| Crystal | Space group | System | Method | Computed band-gap energy [eV] |
|---|---|---|---|---|
| ScPdAuSn | F-43m | fixed ScPdCuSn cell | r²SCAN+SOC | 0.00 |
| AgIn | C2/m | - | HSE06 | 0.00 |